Computed values

FeCl2F in Immm; r2SCAN+U+rVV10; computed band gap: 2.10 eV